1. a-HfO2 with an OH site density of 6.7 sites/nm², reaction GaCl3 → GaCl2* + Cl*, simulation cell cross-section 1.19 nm²: r2SCAN+rVV10 (remark: not checked against measurements; one patch of a glass that a learned potential made; other bonds change too) reaction energy from the separated reactants to the adsorbed products -2.12 eV
2. Ru(0001) (clean surface), bis(ethylcyclopentadienyl)ruthenium adsorbed on a full inhibitor layer of (diethylamino)trimethylsilane (bound by SiMe3(NEt2) → SiC7H18N* + ½ H2; 1.9 per nm²), less one molecule per cell,, simulation cell cross-section 1.57 nm²: r2SCAN+rVV10 (remark: not checked against measurements; the inhibitors move aside, over an unknown barrier) E_ads of the molecule (negative = bound) -2.37 eV
3. Cu(111) (clean surface), reaction [C8H17O3P]H* + HfCl4 → [C8H17O3P]HfCl3* + HCl at a full inhibitor layer of octylphosphonic acid (bound by OctPO3H2 → PC8H18O3* + ½ H2; 5.4 per nm²), less one molecule per cell,, simulation cell cross-section 1.48 nm²: optB88-vdW//r2SCAN+rVV10 (remark: not checked against measurements; the reference layer relaxed to a lower form; the top may be a constrained point on the way into the layer) TS energy relative to separated reactants 0.61 eV
4. Co(0001) (clean surface), reaction HfCpCl3 → HfCl3* + C5H5* (HfCpCl3 = trichloro(cyclopentadienyl)hafnium), 0.84 nm² supercell, gas pressure 10 Pa: transition-state theory on rev-vdW-DF2//r2SCAN+rVV10 (remark: this method missed its lab check on sticking probabilities; crowded by its periodic images; from a constrained structure, not a true saddle; the product can fall back, so it assumes a further step that takes 1 s; with estimated vibrations) log10 of the site-normalised net rate (s⁻¹) at 150 °C, parallel reactions not considered 2.9, log10 of the site-normalised net rate (s⁻¹) at 250 °C, parallel reactions not considered 3.9, log10 of the site-normalised net rate (s⁻¹) at 350 °C, parallel reactions not considered 2.8, log10 of the site-normalised net rate (s⁻¹) at 450 °C, parallel reactions not considered 0.6
5. a-Al2O3 with an OH site density of 7.2 sites/nm², reaction C8H11O3Si* + H2 → C8H12O3Si + H* at a full inhibitor layer of trimethoxy(phenyl)silane (bound by SiPh(OMe)3 + H* → SiC8H11O2* + CH4O; 1.8 per nm²), simulation cell cross-section 1.11 nm²: r2SCAN+rVV10 (remark: crowded by its periodic images; one patch of a glass that a learned potential made; the slab has a lower form) transition-state Bader charge of the reacting Al atom 2.58 e, transition-state Bader charge of the reacting O atom -1.54 e
6. bare cubic TaN(100), distorted, reaction SiMe2(NMe2)2 → C6H17N2Si* + H* (by C-H scission, with the H going to the surface's N; SiMe2(NMe2)2 = bis(dimethylamino)dimethylsilane), 1.54 nm² cell: r2SCAN+rVV10 (remark: a structure isn't fully relaxed; the ideal slab's distortion is peculiar to this cell) final-state (FS) bond length of the new H–N bond 1.03 angstrom
7. bare (100) face of TiN, reaction [C7H6O]* + Mo(CO)6 → [C7H6O]Mo(CO)5* + CO at a full inhibitor layer of benzaldehyde (bound by benzaldehyde → benzaldehyde*; 2.2 per nm²), simulation cell cross-section 1.78 nm²: r2SCAN+rVV10 (remark: not checked against measurements; other bonds change too) reaction energy from the separated reactants to the adsorbed products 0.25 eV, overall reaction energy, separated reactants to separated products 0.53 eV
8. a-SiO2 with an OH site density of 4.1 sites/nm², bis(N,N'-diisopropylacetamidinato)manganese adsorbed on a full inhibitor layer of (dimethylamino)trimethylsilane (bound by SiMe3(NMe2) + H* → SiC3H9* + C2H7N; 2.8 per nm²), less one molecule per cell,, simulation cell cross-section 1.45 nm²: rev-vdW-DF2//r2SCAN+rVV10 (remark: not checked against measurements; crowded by its periodic images; one patch of a glass that a learned potential made; the slab has a lower form) E_ads of the molecule (negative = bound) -0.81 eV
9. W(110) (clean surface), reaction [C2H5O]* + HfCl4 → Cl* + [C2H5O]HfCl3 at a full inhibitor layer of ethanol (bound by EtOH → C2H5O* + ½ H2; 6.7 per nm²), less one molecule per cell,, 1.48 nm² supercell, gas pressure 10 Pa: transition-state theory on rev-vdW-DF2//r2SCAN+rVV10 (remark: not checked against measurements; from a constrained structure, not a true saddle; the reference layer relaxed to a lower form; the top may be a constrained point on the way into the layer; with estimated vibrations) log10 k_fwd (k_fwd in s⁻¹, adsorbed reactant) at 250 °C 0.1
10. wurtzite CoO(0001) with 5.7 bridging OH per nm² (a model of cobalt's native oxide), full inhibitor layer of ethanol (bound by EtOH + OH* → C2H5O* + H2O), 1.40 nm² cell, 5.7 molecules per nm²: HSE06-D3(BJ)//r2SCAN+rVV10 (remark: r2SCAN+rVV10 missed its lab check on layers' densities and losses) reaction energy per molecule, averaged over the layer -0.03 eV
11. OH-terminated a-MoO3 (4.1 OH/nm²) as a model for molybdenum native oxide, reaction O-H* + MoO2Cl2 → O-MoO2Cl* + HCl at a full inhibitor layer of bis(dimethylamino)dimethylsilane (bound by SiMe2(NMe2)2 + H* → SiC4H12N* + C2H7N; 2.0 per nm²), simulation cell cross-section 1.46 nm²: HSE06-D3(BJ)//r2SCAN+rVV10 (remark: not checked against measurements; one patch of a glass that a learned potential made) reaction energy from the separated reactants to the adsorbed products -0.39 eV, overall reaction energy, separated reactants to separated products -0.08 eV
12. Mo(110) (clean surface), reaction Ru(cymene)(chd) → C16H21Ru* + H* (by C-H scission; Ru(cymene)(chd) = (1,3-cyclohexadiene)(p-cymene)ruthenium), simulation cell cross-section 1.12 nm²: RPBE//r2SCAN+rVV10 (remark: r2SCAN+rVV10 missed its lab check on barriers; crowded by its periodic images) TS energy relative to separated reactants 0.49 eV
13. Si(100)-(2×1), with one H on each dimer atom, carrying the product of Si-H* + MoCp2H2 → Si-MoH2(C5H5)* + CpH, H2 adsorbed, 1.18 nm² supercell, gas pressure 10 Pa: transition-state theory on optB88-vdW//r2SCAN+rVV10 (remark: not checked against measurements; the precursor's own reaction is doubtful) log10 of the equilibrium site occupancy (fraction of sites) by the intact molecule at 250 °C, neglecting reactions -6.2
14. Ir(111) (clean surface), inhibitor layer of (dimethylamino)trimethylsilane (bound by SiMe3(NMe2) → SiC5H14N* + ½ H2), simulation cell cross-section 1.59 nm²: rev-vdW-DF2//r2SCAN+rVV10 (remark: r2SCAN+rVV10 missed its lab check on layers' densities and losses) reaction energy per newly adsorbed molecule as the surface density rises from 0 to 0.6 molecules/nm² -1.06 eV